Simulation summary

[HSE06 on r2SCAN geometries] a-In–Ga–Zn–O with cation ratio In:Ga:Zn = 1:2:1, O atom (bonded to 1 In and 2 Zn at 1.87 to 1.99 Å), quenched structure 8, no defects (remark: such values missed their lab check; a learned potential made the glass): quadrupole coupling C_Q of ¹⁷O = 5.93 MHz